Computed values

[DFT-HSE06] Sn7Ge3O20 [P2/c]: computed smallest valence-to-conduction band separation at the same k-point = 3.30 eV, computed electronic band gap Eg with SOC included = 3.30 eV
[PBEsol, with HSE06's band energies] CuPt-ordered GaInP2, carriers: electrons: share of electron resistivity from LA and TA phonon scattering (nearest 5%) = 5 %, HSE06 electron DOS effective mass = 0.13 m_0
[DFT-HSE06] hexagonal Cu2SiO3 [P6_3/mmc]: computed smallest valence-to-conduction band separation at the same k-point = 3.73 eV, D_calc = 2.59 g/cm^3, decomposition energy ΔEd (compound minus competing phases) = 62 meV/atom
[DFT-HSE06] monoclinic Ga3Mg3LiTe8 [Pc]: computed band gap = 2.39 eV
[DFT-r2SCAN] monoclinic ScLaSi2B2O10 [Pc]: G = 75 GPa, modulus of elasticity = 191 GPa
[DFT-HSE06] monoclinic AgMgPO4·H2O [Pc]: computed band gap = 3.78 eV
[DFT-r2SCAN] BeSiN2 [P41212]: computed band gap = 5.69 eV
[DFT-r2SCAN] rhombohedral lead(II) oxide [R-3], (10-10) surface plane: surface energy γ = 0.23 J/m2
[DFT-r2SCAN] CaRuGe [P4/nmm]: V/N = 20.6 Å³ per atom
[DFT-r2SCAN] orthorhombic AlFeMn2 [Imm2]: V/N = 12.9 Å³ per atom
[DFT-r2SCAN] rhombohedral InZr7Hf2C8Sb [R3m]: V/N = 14.7 Å³ per atom
[DFT-HSE06] tetragonal Ta3Tl3O10 [I4_1/amd]: computed smallest valence-to-conduction band separation at the same k-point = 1.25 eV, computed electronic band gap Eg with SOC included = 0.99 eV
[DFT-HSE06] tetragonal B4As3P [I-42m]: computed band gap = 1.83 eV
[r2SCAN+U] orthorhombic tungsten(VI) oxide [Pmn2_1]: B0 = 133 GPa; vs experimental value: WO3 (P21/c): bulk modulus 27 GPa
[DD-RSH-CAM with spin-orbit coupling] Zr6O11 [Pmm2]: computed band gap = 1.43 eV
[DFT-r2SCAN] tetragonal ScBaGe [P4/nmm], (001) surface plane: surface energy γ = 0.34 J/m2
[DFT-r2SCAN] cubic SnGe9Si6 [F-43m], (110) surface plane: surface energy γ = 1.36 J/m2
[DFT-HSE06] NaBiNiWO6 [P21]: computed band gap = 3.66 eV
[DFT-PBEsol] hexagonal Au3CuY3NaSi4 [P6_3/mmc], (10-12) surface plane: surface energy γ = 1.25 J/m2
[r2SCAN+U+rVV10] Cu4O3 [I41/amd]: enthalpy of formation = -0.70 eV per atom
[DFT-r2SCAN] monoclinic TiAl2Li2Si3O12 [P2_1]: V/N = 10.7 Å³ per atom
[DFT-HSE06] tetragonal AlSr3HO4 [I4/mcm]: computed band gap = 6.07 eV
[harmonic phonons (r2SCAN, with PBEsol+U's Born charges)] rhombohedral Sc3CuO6 [R3]: min. optical phonon freq. at Γ (DFT-r2SCAN, neg. if imag.) = 205 cm^-1, r2SCAN wavenumber of the highest optical mode at Γ excluding the non-analytical term = 636 cm^-1, r2SCAN frequency of the softest cell-doubling mode (imaginary shown as negative) = 126 cm^-1, r2SCAN most negative phonon frequency (0 if no imaginary modes) = 0 cm^-1, maximum phonon frequency (r2SCAN) = 664 cm^-1, average phonon frequency (r2SCAN) = 360 cm^-1
[DFT-r2SCAN] FeCo5Si2 [P4/mmm]: max. atomic moment = 2.99 Bohr magnetons, magnetization = 1.32 T, spin polarization ratio at the Fermi energy (absolute value) = 15 %, energy advantage of parallel spin alignment over the best alternative arrangement = 81 meV per magnetic atom